Computed values

r²SCAN on r²SCAN+rVV10 geometries predicts that a surface Ga atom (bonded to 4 O, and to S of the adsorbate; 1.7 Å below the adsorbate-free surface's top heavy atom) beside intact adsorbed EtSH on bare a-InGaZnO$_4$ surface (surface coverage 0.86 nm⁻²) (remark: one small patch, and a learned potential made the glass; at best metastable, as a reacted form is lower) has a Bader effective charge of gallium in the ground state of 1.82 e and a final-state Bader charge of Ga, including the core-hole charge of 2.15 e.